Simulation summary

Crystal; Space group; Case; experimental value; Method; Remark; Surface energy γ [J m⁻²]
rock-salt ZrN; Fm-3m; (110) surface, 9.6 Å film; -; GGA-PBEsol; -; 2.82
Cd1 Hg1 Se2 (112̄0); P3m1; 4.3 Å film; -; GGA-PBEsol; -; 0.21
beta-AuSe (010); -; 3.8 Å film; -; r²SCAN; doubtful: it includes the strain energy of another functional's geometry; 0.64
TaMoN2; P3m1; (11-20) surface, 7.7 Å film; -; PET-OMAD-S (machine-learned potential); -; 1.37
Co1 Fe1 (112̄0); P6̄m2; 6.1 Å film; -; SevenNet-0 (machine-learned potential); -; 2.61
Na1 P1 Zn1 (100); P4/nmm; 10.0 Å film; -; SevenNet-l3i5+D3(BJ) (machine-learned potential); -; 0.74
MnPtSb; F-43m; (110) surface, 11.0 Å film; -; CHGNet 0.3.0 (machine-learned potential); -; 0.51
Ni1 Si1 (100); Pmmn; 8.8 Å film; -; MACE-MPA-0 (machine-learned potential); doubtful; 1.66
Au2 Sc1 (001); I4/mmm; 8.8 Å film; -; PET-OMAD-S (machine-learned potential); -; 1.56
TaW3; Fm-3m; (110) surface, 4.5 Å film; -; GGA-PBEsol; -; 3.32
PtNi2; I4/mmm; (110) surface, 9.3 Å film; -; EAM (force field); -; 2.37
Mo2 W1 (112̄0); P3̄m1; 9.0 Å film; -; PET-OMAD-S (machine-learned potential); -; 3.15
As2 Ga5 P1 Sb2 (100); Imm2; 6.3 Å film; -; BLYP; doubtful: it includes the strain energy of another functional's geometry; 0.40
orthorhombic Ag₃Sn (100); -; 4.8 Å film; -; GGA-PBEsol; -; 0.79
Tc (001); Fm3̄m; 9.7 Å film; -; PET-OMAD-S (machine-learned potential); -; 3.27
GeSe2; Fdd2; (010) surface, 21.6 Å film; -; GGA-PBEsol; -; 0.28
Ag1 Au2 (010); Immm; 8.2 Å film; -; GGA-PBEsol; -; 1.17
B1 S4 V1 (100); I4̄; 12.6 Å film; -; GGA-PBE; doubtful: it includes the strain energy of another functional's geometry; 0.20
Al1 Ga2 In1 Sb4 (112̄0); R3m; 11.0 Å film; -; PET-OMat-S (machine-learned potential); -; 0.42
S1 Se2 Te1 Zn4 (100); I4̄2m; 14.2 Å film; -; WC; doubtful: it includes the strain energy of another functional's geometry; 0.93
wurtzite CdS (112̄0); P6₃mc; 4.2 Å film; -; r²SCAN; -; 0.38
Ge1 O4 Ti1 (010); Cmmm; 9.8 Å film; -; rigid-ion Morse (force field); -; 1.77
α-cristobalite-like CO2; P41212; (001) surface, 9.9 Å film; -; r²SCAN; -; -0.51
O2 Si1 (010); Pna2₁; 14.2 Å film; O2 Si1 (amorphous): mean surface energy = 0.27 J/m² (surface enthalpy); DFT-LDA; doubtful: it includes the strain energy of another functional's geometry; 2.08